Calculated properties

| Formula | Space group | Case | Functional | Remark | Result |
|---|---|---|---|---|---|
| an O vacancy with 2 N in place of 2 O beside it near the interface of monoclinic HfO2(001) on amorphous SiO2 | - | 0.7 Å into the monoclinic HfO2 from interface 1 | TASK | one site in one model; the same calculation in HSE06 missed its lab check | CTL (0/-1) relative to the m-HfO₂ VBM 4.34 eV |
| diamond-cubic germanium | - | defect pair of nitrogen at a substitutional site and tin at a substitutional site, spin-polarized, total moment 1 μB at charge state 0 and 0 μB at charge state -1 | DD-r2SCAN | - | ε(0/−) − Ev 0.41 eV; Ec − ε(0/−) 0.29 eV |
| Ni2Si | Pnma | Sc migration by the vacancy mechanism, on Ni's site, paired with a vacancy of Ni, axes b < a < c | RPBE on r2SCAN geometries | the same calculation in r2SCAN missed its lab check | activation energy for diffusion with a frozen-in vacancy concentration 1.41 eV |
| interstitial H near the interfaces of the HfO₂/SiO₂ stack on Si(110) | - | 1.8 Å into the amorphous SiO2 from interface 1, the upper (110) face of Si against SiO2, bonded to 1 O at charge +1, bonded to 1 Hf + 1 Si at charge -1 | TASK | one site in one model; its depth differs with its charge; the same calculation in HSE06 missed its lab check | Fermi energy relative to the Si VBM at which charge states +1 and -1 are equally stable 0.35 eV |
| amorphous-phase InGaZnO₄ | - | In atom (neighbours O at 2.05, 2.11, 2.15, 2.17, 2.31 and 2.59 Å; nearest metal Zn at 3.06 Å; 5.27 Å from the defect) at an O vacancy holding one H (charge 0; as H on metal; the missing O was bonded to 1 In, 1 Ga and 1 Zn; nearest metals Ga at 1.9 Å, Zn at 1.9 Å, In at 2.5 Å, Ga at 2.6 Å and In at 2.9 Å) | r2SCAN meta-GGA | not checked against measurements; a learned potential made the glass; it may ionize in a larger cell; this method's Ga and In couplings were 30 to 70% too small in two measured radicals; the isotropic part lacks core polarization; this form is never the stable one in HSE06 | ¹¹⁵In Fermi contact hyperfine coupling 135 MHz; principal hyperfine parameter Aii of ¹¹⁵In (smallest in magnitude) 132 MHz; second-strongest principal hyperfine coupling to the indium-115 nucleus 132 MHz; ¹¹⁵In A-tensor principal value (largest by absolute value) 140 MHz |
| bare Co(0001) | - | C atom (bonded to O and Ru, and to 2 Co of the surface) of intact adsorbed tricarbonyl(1,3-cyclohexadiene)ruthenium, coverage 1.19 per nm² | RPBE ΔSCF on r2SCAN+rVV10 geometries | not checked against measurements | core-level C 1s binding-energy shift (relative to C bonded to O and Ru in gaseous Ru(chd)(CO)3, after adding the adsorbate-free surface's work function) -2.55 eV |
| TiAlN2 | I41/amd | I trapped at a vacancy of N, I next to 3 Al and 3 Ti and 10 N | PBEsol on rescaled r2SCAN geometries | not checked against measurements; the small cell strains the interstitial, raising its energy; the small cell strains the trapped impurity, raising its energy | Eb of interstitial I to the vacancy (no ZPE, Eb > 0 for attraction) 5.58 eV; energy released when the vacancy captures an interstitial I atom (positive if exothermic, with r²SCAN zero-point correction) 5.58 eV |
| cubic diamond (carbon) | - | sodium at a substitutional site, charge -1, spin 1, about C2v symmetry, nucleus: C with 4 C at 1.47 to 1.55 Å, 1.47 Å from the atom with the most spin, mean of 6 alike | HSE06 hybrid DFT | - | ¹³C Fermi contact term a -12.1 MHz; b(¹³C) (where A∥ = a + 2b) -0.58 MHz; integrated spin magnetization in the atom's Voronoi volume -0.004 electrons; s contribution to the site's PAW-sphere spin magnetisation -0.004 electrons; p-projected spin magnetization within the atom's PAW sphere -0.014 electrons |
| otherwise clean GaN(10-10) | - | reaction NH3(g) + CH3* → NH2* + CH4(g) (exchange with a surface group; the molecule's H atom bonds to the surface group's C atom, and the rest of the molecule stays on the surface) at a surface Ga atom, a neighbouring N bears H, 1.32 nm² cell | RPBE//r2SCAN+rVV10 | not checked against measurements; a higher saddle may lie on the way; the barrier may be largely the molecule's release from another site; the saddle covers only a later part of the step; the saddle covers only part of the step | barrier for the back reaction of the adsorbed products 0.73 eV |
| gaseous TiCl(OMe)2 | - | name: chlorodimethoxotitanium | G0W0@ωB97X-D3(BJ)//ωB97X-D3(BJ) | not checked against measurements | binding energy of the occupied level numbered 1 from the HOMO, degenerate sets counted once 7.9 eV; binding energy of the occupied level numbered 2 from the HOMO, degenerate sets counted once 10.7 eV; binding energy of the occupied level numbered 3 from the HOMO, degenerate sets counted once 11.1 eV; binding energy of the occupied level numbered 4 from the HOMO, degenerate sets counted once 11.4 eV; binding energy of the occupied level numbered 5 from the HOMO, degenerate sets counted once 11.4 eV; binding energy of the occupied level numbered 6 from the HOMO, degenerate sets counted once 11.4 eV |
| Si(CH₃)(OH)₂–OSiH₃ + HF₂⁻(aq) (Si–O cleavage, low-k SiCOH cluster model) | - | microsolvated with 1 extra H2O, 1 mol·L⁻¹ etchant, associative (via adduct) | LC-ωPBE-D3(BJ)/SMD//B3LYP-D4 | this method missed its lab check; the change with temperature is unreliable; with so few waters the barrier may be far off | log10 k (Eyring, per bond, k in s⁻¹, 80 °C, 1 M etchant) 2.2 |
| amorphous In-Ga-Zn-O (In:Ga:Zn = 1:1:4) | - | O atom (bonded to 2 In and 2 Zn; 3.00 Å from the defect) at interstitial H (charge -1; as H on metal; nearest metals Zn at 1.7 Å, In at 2.0 Å, Zn at 2.8 Å, In at 3.3 Å and Zn at 3.4 Å) | LAK on r2SCAN geometries | such values missed their lab check; a learned potential made the glass; usually not the lowest form at this charge | C_Q (e²qQ/h) of ¹⁷O 3.01 MHz |
| CuAu-I ordered InGaAs₂ | P4̄m2 | defect pair of silicon replacing indium and a gallium-site vacancy, In/Ga alternating (001) planes (ordered model, real alloy largely random), q = -2, C1 point symmetry | PBEsol at r2SCAN's lattice | - | mean Si–As distance over 4 neighbors of the defect Si atom in a 64-site cell with one k-point 2.424 Å |
| monoclinic ZrO2 | P21/c | La on Zr's site next to Ta on Zr's site, charge -1, spin 1/2, about C1 symmetry, nucleus: Zr with 7 O at 2.02 to 2.29 Å, 3.96 Å from the atom with the most spin | PBEsol on HSE06 geometries | - | integrated spin magnetization in the atom's Voronoi volume 0.042 electrons |
| Si at the Σ13 (510)[001] symmetric tilt grain boundary in bcc W | - | substituting on the most compressed W site, one solute atom per 0.77 nm² | r2SCAN meta-GGA | this method missed its lab check | ΔE_seg (bulk W substitutional reference, negative = exothermic segregation) -0.83 eV |
| NiCp2 adsorbed on bare Rh(111) | - | molecular adsorption, coverage 1.01 nm⁻² | r2SCAN+rVV10 | partly dissociated, with a bond stretched by over 18% | d_min(H_ads-Rh_surf) 1.99 Å; maximum change in Ni–C bond length upon adsorption 2.304 Å; maximum change in C–H bond length upon adsorption 0.047 Å |
| short-circuited Pt(111)/Hf₀.₅Zr₀.₅O₂(111)/Pt(111) capacitor with the film in the ferroelectric Pca2_1 phase | - | 6 cation planes thick, ordered alloy, fcc Pt strained to fit the film, abrupt single-domain model, polarization counted from cubic fluorite, with 1/2 O added for each outermost cation at its top interface, polarized toward the top interface | r2SCAN+rVV10 | the same calculation in HSE06 missed its lab check; an electrode reconstructed; the film became distorted at an interface | conduction-band offset from the electrode Fermi level (P away from the interface) 2.65 eV; electron Schottky barrier height with polarization pointing toward the interface 3.59 eV; p-type SBH (polarization away from the interface) 1.98 eV; hole barrier height for polarization directed toward the interface 1.05 eV |
| the reaction CoCl2* + Si* → CoCl* + SiCl* on Si-terminated CoSi2(111) precovered with 16.1 Si per nm² | - | 1.12 nm² cell | rev-vdW-DF2 | this method missed its lab check on clean surfaces' barriers; it may split as it lands; the barrier may be too low, as DFT didn't follow the whole path; DFT didn't follow the whole path | activation energy relative to the separately adsorbed reactants 0.29 eV |
| gas-phase protolysis Pt(CH3)2CpF + HF → Pt(CH3)CpF2 + CH4 | - | - | ωB97M-V//ωB97X-D3(BJ) | this method missed its lab check on activation energies; part of the path wasn't followed, so the barrier may be higher | Δ‡H at 298 K (singlet PES, referenced to separated reactants) 151.6 kJ/mol |
| acetylacetonate complex Al(acac)Cl₂ adsorbed on the Al-terminated (101̄1) surface of Ni₂Al₃ | - | acac: acetylacetonate | RPBE//rev-vdW-DF2 | the same calculation in rev-vdW-DF2 missed its lab check | Ead (negative = bound) -1.02 eV; energy of formation from Al(s), CH₄(g), H₂O(g), HCl(g) and H₂(g) 1.22 eV |
| Mg at the coincidence interface of Ir(111) with N-terminated TiN(111) | - | most stable interstitial site, one solute atom per 1.02 nm², matched at 16:13 surface cells, rotated by 13.9°, TiN strained by 0.8% and 0.8% | r2SCAN meta-GGA | not checked against measurements; an idealized interface, with no sites tried inside the TiN | ΔE_seg (bulk Ir substitutional reference, negative = exothermic segregation) -1.44 eV |
| a single Ru adatom at an A step (with a square microfacet), with Ni in every third site of its edge, of Ru(0001) | - | - | DFT (PBEsol) | the same calculation in r2SCAN+rVV10 missed its lab check on barriers; functionals disagree on its spin; the added element's arrangement is assumed | Ed on the upper terrace (hop mechanism) 0.784 eV; ledge diffusion barrier, hopping at the foot of the step 1.592 eV; step-down diffusion barrier via the hopping mechanism, relative to the upper-edge site 0.966 eV; step-edge (Ehrlich–Schwoebel) barrier for interlayer hopping, descent saddle minus terrace saddle 0.485 eV; step-edge (Ehrlich–Schwoebel) barrier for interlayer exchange, descent saddle minus terrace saddle 0.122 eV |
| ZrO₂ on Al₂O₃ (both amorphous) | - | O atom (bonded to 3 Al at 1.78 to 1.84 Å; 3.4 Å from the defect's centre; 4.6 Å into the amorphous Al2O3 from the other interface) at an O vacancy (charge +2; 5.2 Å into the amorphous Al2O3 from the interface) in a stack | r2SCAN ΔSCF on HSE06 geometries | atoms' shifts narrowly missed their lab check; one small model of the interface; includes a wider rearrangement of the stack; includes this model's interface dipole | O 1s CLS vs. mean BE inside defect-free a-ZrO₂ 2.12 eV |
| amorphous In-Ga-Zn-O (In:Ga:Zn = 1:4:1) | - | Zn atom (neighbours O at 1.96, 1.99, 2.04 and 2.04 Å; nearest metal Ga at 2.66 Å; 2.51 Å from the defect) at interstitial H (charge +1; as a hydroxyl; nearest metals Ga at 2.3 Å, Ga at 2.4 Å, Zn at 2.5 Å, Zn at 2.6 Å and Ga at 3.1 Å) | HSE06 on r2SCAN geometries | such values missed their lab check; a learned potential made the glass | nuclear quadrupole coupling constant C_Q of ⁶⁷Zn -10.2 MHz; electric field gradient asymmetry parameter 0.62 |